Simulation summary

Compound; Symmetry; System; Functional; Result
HgIn2Se2Te2; C2; -; PET-OMat-S (machine-learned potential); formation energy -0.4 eV/atom
BeMg₃SeTeS₂; Cm, no. 8; +0.8% uniaxial strain along [010]; GGA-PBEsol; mean atomic volume 23 Å³ per atom
ScCu4Al; F-43m; -; rev-vdW-DF2; density of states within about 0.2 eV of the Fermi energy 0.179 states/eV per atom
ZrCoCuZn; F-43m, no. 216; -; DFT-LDA; "density of states within about 0.2 eV of the Fermi energy 0.908 states/eV per atom; mean magnitude of the group velocity on the Fermi surface 3.094 10⁵ m/s; maximum local spin moment 0.000 μB"